Computed values

SCAN predicts that ordered ZnS₀.₅Te₀.₅ (R3m, No. 160) has a calculated maximum gap around the Fermi energy of 0.666 eV and a calculated energy of the lowest unoccupied state relative to the highest occupied state of 0.666 eV. Experimentally, ZnS0.5Te0.5 (alloy) has a band gap of 2.36 eV.
LDA gives I replacing Te (ITe) (site 2 of 3) in ordered Cd₀.₄Zn₀.₆Te (I4̄m2, No. 119) (dopant: I, 20%) a calculated maximum gap around the Fermi energy of 0.489 eV and a calculated energy of the lowest unoccupied state relative to the highest occupied state of 0.000 eV. Experiment gives Cd0.4Zn0.6Te (alloy, zinc blende, F-43m) an optical gap of 1.7 eV (film, direct; thermally evaporated, annealed at 400 C in Ar, UV-VIS-NIR spectroscopy).
LAK predicts that a neutral vacant Si site (VSi) in ZrSiC₂ (R3m, No. 160) (calculated in a cell of 28 atoms) (remark: doubtful: the moment doesn't fit the electron count, so bands are partly filled on this k-mesh) has a calculated maximum gap around the Fermi energy of 0.416 eV and a calculated energy of the lowest unoccupied state relative to the highest occupied state of 0.000 eV.
PBE gives Zn replacing Al (ZnAl) in cubic AlN (F4̄3m, No. 216) (dopant: Zn, 12.5%) a calculated maximum gap around the Fermi energy of 2.996 eV and a calculated energy of the lowest unoccupied state relative to the highest occupied state of 0.000 eV. Measurements on undoped AlN (zincblende, F-43m) find a band gap of 5.4 eV (indirect).
PBEsol gives GaP (R-3m) (under +0.75% of biaxial strain in the (0001) plane) a calculated maximum gap around the Fermi energy of 0.759 eV and a calculated energy of the lowest unoccupied state relative to the highest occupied state of 0.759 eV. In experiments on GaP (phase not stated), the band gap is 2.26 eV (indirect, p-type).
PBE gives TaNbAs₂O₁₀ (Pm, No. 6) a calculated maximum gap around the Fermi energy of 1.320 eV and a calculated energy of the lowest unoccupied state relative to the highest occupied state of 1.320 eV.
HSE06 predicts that a neutral vacant P site (VP) in Al₃PAs₂ (P3m1, No. 156) (calculated in a cell of 24 atoms) has a calculated maximum gap around the Fermi energy of 0.540 eV and a calculated energy of the lowest unoccupied state relative to the highest occupied state of 0.000 eV.
HSEsol predicts that S substituting for Se (next to 3 Cd and 1 Hg) in CdHgSe2 (P3m1) (1 in 18) has a calculated maximum gap around the Fermi energy of 0.496 eV and a calculated energy of the lowest unoccupied state relative to the highest occupied state of 0.496 eV.